| Formula | Space group | Case | Method | Remark | Formation energy [eV/atom] |
|---|---|---|---|---|---|
| HfInN2 | P4/nmm | 2 + 2 superlattice | DFT (PBEsol) | - | -0.8 |
| ordered VCuAl0.5In0.5 | #129 | 2/2 superlattice | DFT (PBEsol) | - | -0.1 |
| YLuGe2 | #51 | 1/1 superlattice | DFT (PBEsol) | - | -0.9 |
| Nb6GeSb | #200 | 1/1 superlattice | LAK | doubtful: it includes the strain energy of another functional's geometry | -0.3 |
| Sr2HgSn | #123 | - | TPSS | doubtful: it includes the strain energy of another functional's geometry | -0.7 |
| Mg4Co2Zn3Cd3 | R-3m | 1 + 1 superlattice | DFT (PBEsol) | - | 0.0 |
| TiCo2AsP | #164 | 2/2 superlattice | mBEEF | doubtful: it includes the strain energy of another functional's geometry | -0.6 |
| TiRh4Zn2Al | #123 | - | DFT (PBEsol) | - | -0.8 |
| ordered CaPdAlSi0.5Ge0.5 | #6 | 2/2 superlattice | r2SCAN meta-GGA | - | -0.6 |
| In2Ga2AsPSb2 | P2 | 1 + 1 superlattice | PBEsol+D3 | doubtful: it includes the strain energy of another functional's geometry | -0.1 |
| ordered IrRh2Al1.5Ga1.5 | #47 | 1/1 superlattice | r2SCAN meta-GGA | - | -0.9 |
| ordered CuIn0.5Al0.5STe | #1 | - | SCAN | doubtful: it includes the strain energy of another functional's geometry | -0.5 |